{"formula": "bare W(110) surface", "case": "tetrakis(tert-butoxo)hafnium adsorbed on a full inhibitor layer of butanal (bound by butanal → C4H7O* + ½ H2; 4.0 per nm²), less one molecule per cell,, simulation cell cross-section 1.48 nm²", "xc": "r2SCAN+rVV10", "d(H_ads–W_surf), shortest [Å]": 2.75, "height of the precursor Hf atom above the topmost heavy atom of the undisturbed layer [Å]": 2.5, "total Bader charge of the adsorbed molecule [e]": 0.01}